Calculated properties

amorphous phase of In-Ga-Zn-O with 1:3:6 cation stoichiometry, O atom (bonded to 1 Ga and 3 Zn; 3.38 Å from the defect) at an O vacancy (charge 0; the missing O was bonded to 1 Ga and 3 Zn; nearest metals Ga at 1.6 Å, Zn at 1.7 Å, Zn at 1.8 Å, Zn at 2.7 Å and Zn at 3.0 Å)
functional: LAK on r2SCAN geometries
remark: such values missed their lab check; a learned potential made the glass
quadrupole coupling C_Q of ¹⁷O: -2.73 MHz

α-quartz SiO₂(101̄0), vicinal silanol density 7.6 nm⁻², band of the symmetric Si-C stretch of CH3 bonded to Si (mixed with the symmetric Si-O stretch of O bonded to two Si; one mode per cell) at the reacting site after the step O-H* + SiMe3(NMe2) → O-SiMe3* + HNMe2, A_cell = 1.3 nm²
functional: r2SCAN+rVV10
remark: the product may have lower forms; less sure, as it couples to atoms that were held
share of the named motion in the band: 58 %

wurtzite GaN with 16.7% Ca and 16.7% Zr on the cation sublattice, (0001)-oriented film at +2% epitaxial strain, biaxial, one Ga₃₂Ca₈Zr₈N₄₈ special quasirandom structure, uniform switching through the hexagonal layered (h-BN-type) phase
functional: HSE06 on r2SCAN+rVV10 geometries
calculated band gap (at the transition state): 2.30 eV

amorphous ternary oxide containing indium and zinc in a mole ratio of 1 to 3, O atom (bonded to 1 In and 3 Zn; to 4 Zn without the defect; 2.95 Å from the defect) at an O vacancy (charge +2; the missing O was bonded to 1 In and 2 Zn; nearest metals Zn at 2.2 Å, In at 2.2 Å, Zn at 2.2 Å, Zn at 2.5 Å and Zn at 2.8 Å)
functional: r2SCAN
remark: such values missed their lab check; a learned potential made the glass
quadrupole coupling C_Q of ¹⁷O: 1.69 MHz
field-gradient asymmetry η: 0.71

GaP, magnesium–oxygen defect pair (MgGa–OP), charge -1, spin 1/2, about Cs symmetry, nucleus: P with 4 Ga at 2.35 to 2.37 Å, 2.36 Å from the atom with the most spin, mean of 2 alike
functional: HSE06
remark: the isotropic part lacks core polarization
principal ³¹P hyperfine value (smallest in size): 101 MHz
principal ³¹P hyperfine value (middle in size): 105 MHz
principal ³¹P hyperfine value (largest in size): 153 MHz

amorphous Ga-Zn oxide (Ga:Zn = 1:2), O atom (bonded to 1 Ga and 2 Zn; to 1 Ga and 3 Zn without the defect; 3.01 Å from the defect) at an O vacancy (charge +2; the missing O was bonded to 1 Ga and 3 Zn; nearest metals Zn at 2.5 Å, Zn at 2.7 Å, Zn at 2.8 Å, Zn at 2.9 Å and Ga at 3.0 Å)
functional: r2SCAN
remark: such values missed their lab check; a learned potential made the glass; includes a lasting rearrangement of the glass
quadrupole coupling C_Q of ¹⁷O: 4.46 MHz
field-gradient asymmetry η: 0.77

a rearranged form of fluorinated rutile TiO2(110), with terminal F and bridging F, after replacing 5.2 O per nm² by 2 F each, 1.15 nm² cell
functional: r2SCAN+rVV10
remark: a rebuilt layer, which a real surface needn't reach; from a provisional projection; sensitive to the slab's thickness
mean F-Ti ICOHP (added F bonded to 1 Ti): -6.51 eV
mean F-Ti bond order ICOBI (added F bonded to 1 Ti): 0.99

TiC [Fm-3m], interstitial O, most stable site, O takes a site of C and pushes that atom out, O next to 6 Ti and 1 C, host C displaced off the lattice sites
functional: r2SCAN
Bader charge of O: -1.35 e
Bader volume of O: 10.6 Å³

gaseous BMe2(NC4H8), name: dimethyl(pyrrolidino)borane
functional: G0W0@ωB97X-D3(BJ)//ωB97X-D3(BJ)
remark: not checked against measurements
binding energy of occupied level 16 (counted from the highest, with levels of like energy grouped): 21.6 eV
binding energy of occupied level 17 (counted from the highest, with levels of like energy grouped): 22.4 eV
binding energy of occupied level 18 (counted from the highest, with levels of like energy grouped): 23.4 eV
binding energy of occupied level 19 (counted from the highest, with levels of like energy grouped): 24.4 eV
binding energy of occupied level 20 (counted from the highest, with levels of like energy grouped): 28.3 eV

ZrSiO4 [I41/amd], Al on Si's site next to interstitial H, charge +1, spin 1/2, about C1 symmetry
functional: DD-PBE0 on HSE06 geometries
net spin on all the Al atoms: 0.00 electrons
net spin on all the H atoms: 0.00 electrons
net spin on all the O atoms: 1.03 electrons
net spin on all the Si atoms: 0.00 electrons
net spin on all the Zr atoms: -0.02 electrons

Si0.5Ge0.5(100)-(2×1), with one Cl on each dimer atom, etch step H(g) → H (on the site's own Ge), with the surface's Ge-Si and Ge-Cl parted, and Si-Cl formed (the first reaction of H• near the Ge-Si back bond of (*Si)GeCl3; once the site has reacted with 2 Cl2), at a site where one Ge atom starts bonded to Cl at 2.17, Cl at 2.17, Cl at 2.17, Si at 2.52 Å, 1.22 nm² cell
functional: HSE06-D3(BJ)//r2SCAN+rVV10
remark: not checked against measurements; includes the strain of a crowded layer; one random arrangement of the alloy; the path was followed in a higher electronic state
reaction energy (from the separated reactants to the product): -1.60 eV

SnO₂ (amorphous), reaction Sn-O + HCl → Sn-Cl + H-O of one molecule with one Sn-O bond, attack on Sn bonded to 5 O, cleaving one typical 2.07 Å bond to O that links 3 Sn, at 113° and 128° to that bond
functional: r2SCAN+rVV10
remark: this method missed its lab check on reaction energies; a learned potential made the glass; other bonds change too; the search is unsure in glasses with a metal; the molecule falls apart with no barrier; the attacked bond doesn't fully break; includes a lasting rearrangement of the glass
reaction energy (from the free gas and the empty glass, negative if favourable): 2.42 eV

single adatom of Hf at a step of type A (square microfacet) on Rh(111)
functional: PBEsol
energy at the step's foot relative to the terrace: -1.157 eV

diamond-cubic Ge [Fd-3m], In on Ge's site next to a vacancy of Ge, at the measured lattice, charge -2, spin 1/2, about C2h symmetry, nucleus: Ge with 4 Ge at 2.44 to 2.45 Å, 4.13 Å from the atom with the most spin, mean of 4 alike, the lower in isotropic coupling's size of 2 such
functional: DD-PBE0 on HSE06 geometries
remark: probably depends on the cell's size; sensitive to the k-mesh; the isotropic part lacks core polarization
isotropic ⁷³Ge hyperfine coupling a: -2.41 MHz
axial ⁷³Ge hyperfine coupling b (A∥ = a + 2b): -1.25 MHz

amorphous phase of In-Ga-Zn-O with 3:1:1 cation stoichiometry, In atom (bonded to 5 O; to 6 O without the defect; 3.01 Å from the defect) at an O vacancy with one H 3.9 Å away (charge +1; as H on metal; the missing O was bonded to 1 In and 3 Zn; the metals nearest to the vacant site are Zn at 2.0 Å, Zn at 2.1 Å, Zn at 2.4 Å, In at 2.5 Å and In at 3.0 Å)
functional: r2SCAN
remark: not checked against measurements; a learned potential made the glass; without the cell's charged background, about 0.2 eV higher per unit of positive charge; with the core hole its sign may differ
initial-state In 1s binding-energy shift (relative to its element's mean in the defect-free film): 0.20 eV
initial-state In 1s binding-energy shift (relative to the same atom without the defect): -0.10 eV

the third transition state in the aqueous cleavage of the W-O bond of WO2(OH)-OWO2OH (a cluster model of WO3) by H3PO4, 4 further explicit waters, etchant at 1 mol/L, a path on which the metal first binds the new group; at this point: H transfer
functional: B3LYP-D4/C-PCM
W-O distance (bond to the leaving group): 2.317 Å
magnitude of the imaginary frequency: 693 cm-1

[Mg(C₂H₃O₂)(OH)(H₂O)₄] dissolved in water, octahedral, singlet, ligand bound by 1 carboxyl O; ligand, in any protonation state: acetate
functional: B3LYP-D4/C-PCM with no outer waters
bond length from Mg to the ligand's carboxyl O: 2.078 Å
bond length from Mg to hydroxide: 1.964 Å
shortest bond length from Mg to water: 2.132 Å
longest bond length from Mg to water: 2.169 Å

Si, gold–boron defect pair (AuSi–BSi), total magnetization (μB): 1 for q = +1, 2 for q = 0
functional: r2SCAN
remark: the spin is unsure; this method missed its lab check
transition level above valence band (+1/0): 0.14 eV
transition level below conduction band (+1/0): 0.64 eV

orthorhombic (Pca2_1) Hf₀.₅Zr₀.₅O₂(001) ferroelectric capacitor with Ta(110) electrodes at zero bias, 8 cation planes thick, ordered alloy, bcc Ta strained to fit the film, abrupt single-domain model, polarization counted from cubic fluorite, polarized from bottom to top, with one O moved from the film's outermost layer into the electrode at the top interface, one per 79 Å², neutral cell
functional: r2SCAN+rVV10
remark: this method missed its lab check
energy to move that O into the electrode: 1.08 eV

gaseous ZnMe(nPr), name: methyl(propyl)zinc
functional: binary-encounter-Bethe (BEB) theory on G0W0 levels//ωB97X-D3(BJ)
remark: not checked against measurements
electron-impact ionization rate coefficient (Maxwellian electrons, kT = 2 eV): 3.9e-16 m³/s
electron-impact ionization rate coefficient (Maxwellian electrons, kT = 3 eV): 3.1e-15 m³/s
electron-impact ionization rate coefficient (Maxwellian electrons, kT = 5 eV): 2e-14 m³/s
electron-impact ionization rate coefficient (Maxwellian electrons, kT = 10 eV): 1.1e-13 m³/s

thermal ALD of RhAl on Al/Rh-terminated RhAl(110) from [RhCl(CO)2]2, then AlH(CH3)2, doses: 10 Pa for 2 s then 100 Pa for 10 s, with 5 s purges
functional: a mean-field microkinetic model on optB88-vdW//rev-vdW-DF2 (worse than guessing on published processes)
remark: this model missed its lab check; growth from the precursor alone may be false; the model has no sink for the precursor's carbon, so any that stays limits growth; self-limited growth, off the film's composition, with solid C favoured
net Rh growth per cycle (100 °C): 3.2 atoms/nm²
net Rh growth per cycle (200 °C): 22 atoms/nm²

MgZnO₂ (Pmc2₁) with 6.25% Nb substitution for Zn (1.3×10²¹ cm⁻³), ordered alloy, neutral dopants in a periodic supercell, undoped r2SCAN lattice parameters, without SOC
functional: LAK on r2SCAN geometries
remark: the same calculation in HSE06 missed its lab check
calculated change in the band gap (undoped host with as many electrons in jellium): -0.011 eV
rise of the absorption edge (undoped host with as many electrons in jellium): 1.085 eV
optical effective mass (undoped host with as many electrons in jellium): 0.504 m_e
unscreened plasma energy (undoped host with as many electrons in jellium): 1.90 eV

amorphous ternary oxide containing gallium and zinc in a mole ratio of 5 to 1, Ga atom (bonded to 4 O; 3.67 Å from the defect) at an O vacancy (charge 0; the missing O was bonded to 3 Ga; nearest metals Ga at 1.5 Å, Ga at 1.7 Å, Ga at 2.4 Å, Ga at 3.1 Å and Ga at 3.4 Å)
functional: r2SCAN
remark: such values missed their lab check; a learned potential made the glass
quadrupole coupling C_Q of ⁷¹Ga: 7.7 MHz
field-gradient asymmetry η: 0.84

Ti(CH3)Cp2 adsorbed on N/Ti-terminated TiN(100)
functional: rev-vdW-DF2
net Bader charge on the adsorbate: -0.41 e
work function change on adsorption (one adsorbate per 1.34 nm²): 0.00 eV
highest harmonic wavenumber of the adsorbate: 3149 cm-1

the reaction H2* → 2 H* on Co/Si-terminated CoSi(100) precovered with 8.5 Cl per nm², 1.17 nm² cell
functional: harmonic transition-state theory on RPBE//rev-vdW-DF2
remark: the surface itself rearranges; any barrier to entering the layer is left out
log10 of the reaction probability per collision from the gas (300 °C, if the layer doesn't block it): -5.9

the reaction AlH(CH3)2* → Al(CH3)2* + H* on Al/Sc-terminated Al3Sc(111) precovered with 5.2 I per nm², 1.16 nm² cell
functional: r2SCAN+rVV10//rev-vdW-DF2
remark: the same calculation in rev-vdW-DF2 missed its lab check on clean surfaces' barriers; an adsorbed state may be short-lived
activation barrier from the adsorbed reactant: 0.07 eV

interstitial C in the subsurface of Al-terminated NiAl(100), 1.5 C nm⁻², minimum-energy subsurface site no deeper than 2.15 Å
functional: r2SCAN+rVV10 on rescaled rev-vdW-DF2 geometries
remark: the same calculation in rev-vdW-DF2 missed its lab check on pure metals; a host atom moved far off its site; metastable, as a structure with a displaced host atom lies lower
energy relative to C on the surface: 2.49 eV

SiH₄* on Si-terminated NiSi₂(111) precovered by PF₃* at 1.7 nm⁻², lateral cell area: 1.15 nm²
functional: rev-vdW-DF2
Si-H bond length within the adsorbate: 1.49 Å

amorphous In-Ga-Zn oxide (In:Ga:Zn = 10:1:1), O atom (bonded to 4 In; 2.86 Å from the defect) at an O vacancy holding one H (charge -1; as H on metal; the missing O was bonded to 4 In; nearest metals In at 2.0 Å, In at 2.4 Å, Zn at 2.6 Å, In at 2.8 Å and In at 2.8 Å)
functional: r2SCAN
remark: such values missed their lab check; a learned potential made the glass; it may ionize in a larger cell; metals trap two of the electrons, and in HSE06 such forms are almost never as stable as charge +1; includes a lasting rearrangement of the glass
quadrupole coupling C_Q of ¹⁷O: -3.82 MHz
field-gradient asymmetry η: 0.67

monoclinic As₂Se₃, lead replacing arsenic (PbAs), Wyckoff position 4e, coordinated by 3 Se at 2.43 Å on average
functional: HSE06
distance from the Pb atom to its nearest neighbour, Se (charge +1): 2.79 Å
displacement of the Pb atom from the lattice site (charge +1): 0.69 Å
distance from the Pb atom to its nearest neighbour, Se (charge -1): 2.75 Å
displacement of the Pb atom from the lattice site (charge -1): 0.40 Å

WF₆* + AlH₃* → WF₅* + AlH₃F* on W(110)
functional: harmonic transition-state theory on optB88-vdW//rev-vdW-DF2
remark: the same calculation in rev-vdW-DF2 missed its lab check on barriers; the path may rise further; only an estimate, as no saddle converged
log10 of the backward rate constant in s⁻¹ (300 °C, per site at unit coverages): -12.9

interstitially incorporated Na in amorphous Ni₅₀Zr₅₀, initially placed in the largest voids and relaxed, averaged over sites
functional: r2SCAN
remark: a learned potential made the glass
Bader charge of Na (at the easiest hop's saddle): 0.70 e
Bader volume of Na (at the easiest hop's saddle): 7.6 Å³
magnetic moment of Na (at the easiest hop's saddle): 0 μB
distance from Na to its nearest atom (at the easiest hop's saddle): 2.53 Å